Simulation summary

r²SCAN run on K₂NaInBr₄ in P4/mmm finished: E_form = -1.60 eV per atom
r²SCAN run on BaFe₂N₃ in Cmc2₁ finished: E_form = -0.40 eV per atom
r²SCAN run on ThIr₃Si₂ in Imma finished: E_form = -1.02 eV per atom
r2SCAN+U+rVV10 run on Cu2MnBr6 in C2/m finished: E_form = -0.62 eV per atom
r²SCAN run on VCo₂Pt₂ in R3̄m finished: E_form = -0.15 eV per atom
r²SCAN run on Pt₃CuB in R3̄c finished: E_form = -0.14 eV per atom
r2SCAN+D3 run on Na₂(OH)₂·H₂O in Cm finished: E_form = -1.33 eV per atom
r²SCAN run on MnSn(BO₃)₂ in R3̄ finished: E_form = -2.28 eV per atom